Computed values

With DFT-PBEsol, we obtain for Sc4La3BiO12 (P1) an average nearest-neighbor distance around La (CN = 4) of 2.423 angstrom.
With DFT-r2SCAN, we obtain for monoclinic Zn₄Y₃LaCa₄ (Cm) an average nearest-neighbor distance around La (CN = 4) of 3.149 angstrom and an average nearest-neighbor distance around Y (CN = 4) of 3.032 angstrom.